OH-terminated α-cristobalite SiO2(101) with 4.9 single Si-OH groups per nm², band of the Zr-O stretch of OH bonded to Zr (one mode per cell) at the reacting site after the step Zr-O-H* + Hf(NMe2)4 → Zr-O-Hf(NMe2)3* + HNMe2 (earlier: ZrCl4 binds at O-H and loses Cl as HCl, then H2O replaces the grafted group's Cl with OH, releasing HCl (three times)), slab model with a cell area of 1.6 nm²
functional: rev-vdW-DF2
remark: not checked against measurements; the product may have lower forms; less sure, as it couples to atoms that were held
infrared intensity (per cell, field normal to the surface): 0.4 km/mol

(0001)-oriented β-Si3N4 with 6.0 NH2 and 6.0 NH surface species per nm², band of the N-H stretch of hydrogen-bonded NH bonded to two Si (the lower in wavenumber of 2 such; one mode per cell) at the reacting site before the step N-H* + N-Hf(NH2)3* → (N)2Hf(NH2)2* + NH3 (earlier: HfCl4 binds at N-H and loses Cl as HCl, then NH3 replaces the grafted group's Cl with NH2, releasing HCl (three times)), slab model with a cell area of 1.5 nm²
functional: rev-vdW-DF2
remark: not checked against measurements
infrared intensity (per cell, field normal to the surface): 43 km/mol

(-111) facet of monoclinic HfO2 hydroxylated to 2.3 terminal and 2.3 bridging OH sites per nm², band of the O-H stretch of OH bonded to Hf (one mode per cell) at the reacting site before the step O-H* + AlEt3 → O-AlEt2* + C2H6, slab model with a cell area of 1.3 nm²
functional: r²SCAN+rVV10
remark: not checked against measurements
infrared intensity (per cell, field normal to the surface): 12 km/mol

Ge (001) (2×1 phase, Cl-capped elsewhere), band of the Ge-Si stretch of SiH3 bonded to Ge (one mode per cell) at the reacting site after the step SiH4(g) → SiH3* + H* (at the two atoms of one dimer (bare Ge and bare Ge)), slab model with a cell area of 2.6 nm²
functional: PBEsol
remark: not checked against measurements; the product may have lower forms; rough, from few k-points
infrared intensity (per cell, summed over both in-plane directions): 0.6 km/mol